DFT results

Q: What does r2SCAN give for Si(001) contacted by Ca5Ge3?
A: The interfacial energy per unit area (γ_int) is 0.16 J m⁻².

Q: What does r2SCAN with HSE06 band edges give for Lu3Hf in contact with amorphous ZrO2 (remark: a learned potential made the glass; doubtful)?
A: The hole Schottky barrier is 4.327 eV.

Q: What does HSE06+SOC give for the junction between Al0.1875In0.8125P and InP0.8125As0.1875, coherently strained to (001)-oriented InP?
A: The conduction band offset (InP0.8125As0.1875 relative to Al0.1875In0.8125P) is -0.340 eV, the valence band offset (Al0.1875In0.8125P relative to InP0.8125As0.1875) is -0.170 eV, the calculated band gap of Al0.1875In0.8125P is 1.676 eV and the calculated band gap of InP0.8125As0.1875 is 1.166 eV.

Q: What does r2SCAN+rVV10 give for γ′-Cu3Al(100) on a tetragonal ScVO4(101) substrate (remark: this method failed a lab check: work of separation)?
A: The work of separation W_sep is 0.77 J m⁻².

Task: estimate the r2SCAN with HSE06 band edges result for Zn3Hf in contact with amorphous HfO2 (remark: a learned potential made the glass; doubtful).
Answer: hole Schottky barrier 4.178 eV

Task: estimate the r2SCAN+rVV10 result for tetragonal BaSrTi2O6(100) [perovskite (110)] on a tetragonal AgInS2(110) substrate.
Answer: work of separation W_sep 0.86 J m⁻², minimum distance across the interface d_min 2.09 Å and potential step due to the interface dipole -1.63 eV

Task: estimate the r2SCAN+rVV10 result for Cd(0001) on B-ended ZrB2(0001) (aluminium diboride structure).
Answer: work of separation W_sep 2.36 J m⁻², adhesion energy Wad (capped at twice the metal's surface energy) 0.92 J m⁻², θc 0 ° and interface spacing 2.27 Å

Q: What does r2SCAN+rVV10 with HSE06 band edges give for cubic LaRu2(111) on top of trigonal TiS2(0001) (remark: this method failed a lab check: a barrier's change between two metals on one substrate)?
A: The electron Schottky barrier is 0.25 eV and the hole Schottky barrier is 0.37 eV.

Task: estimate the dielectric-dependent PBE0 result for an amorphous Nb0.6Zr0.4O2.3 gate dielectric on 4H-SiC (remark: a learned potential made the glass).
Answer: calculated dielectric film band gap (Eg) 5.175 eV

Task: estimate the r2SCAN result for an amorphous Dy0.6Hf0.4O1.7 gate dielectric on SiGe3 (remark: a learned potential made the glass; this method failed its lab check).
Answer: dielectric layer mass density 8.341 g/cm3 and electronic dielectric constant of the gate insulator 3.809

Q: What does r2SCAN give for interstitial H at the C54-TiSi2(111)/Si(001) interface (1.12×10¹⁴ per cm²) (remark: an idealized interface; this method failed its lab check)?
A: The energy of an interstitial in Si away from the interface, relative to the main interface site is 1.88 eV, the energy difference, interfacial interstitial minus principal interface site is 0.00 eV and the E(interstitial, bulk C54-TiSi2) − E(main interface site) is 0.83 eV.

Task: estimate the r2SCAN+rVV10 with HSE06 band edges result for Ag(001) on Si3N4(10−10) (β-silicon nitride structure).
Answer: electron Schottky barrier 3.90 eV